Simulation summary

Calculations on F$_6$NiW (space group #148) with PW91 (remark: doubtful) yield a formation enthalpy of -2.09 eV atom⁻¹.
Calculations on BiO$_3$Ru (space group #161) with r2SCAN+rVV10 (remark: doubtful: it includes the strain energy of another functional's geometry) yield a formation enthalpy of -1.15 eV atom⁻¹.
Calculations on W3NbSi8 (space group C2/m) with PW91 (remark: doubtful: it includes the strain energy of another functional's geometry) yield a formation enthalpy of -0.32 eV atom⁻¹.
With PBEsol, we obtain for Ag$_2$Mo$_3$Pt$_2$W (space group #25) a formation enthalpy of 0.11 eV atom⁻¹.
With MACE-MPA-0 (machine-learned potential), we obtain for ZnSn3S4 (space group R-3m) a formation enthalpy of -0.39 eV atom⁻¹.
With MS2, we obtain for Pb$_3$SeTe$_2$ (space group #164) (remark: doubtful: it includes the strain energy of another functional's geometry) a formation enthalpy of -0.41 eV atom⁻¹.
Calculations on YSc2GaN4 (space group I-4m2) with PBEsol yield a formation enthalpy of -1.43 eV atom⁻¹.
Calculations on As$_2$Co$_2$O$_8$Sr (space group #2) with PBE+U yield a formation enthalpy of -1.97 eV atom⁻¹.